DFT results

Compound & Space group & Case & Theory & Softest optical mode frequency at q = 0 (negative if unstable) [1/cm] \\
\hline
TaCo2Ga & Fm-3m & -1.2% biaxial strain in the (001) plane & HSE06 hybrid DFT & 174.5 \\
Hg4 Se5 Sn1 & I4̄ & - & DFT (PBEsol) & 17.94 \\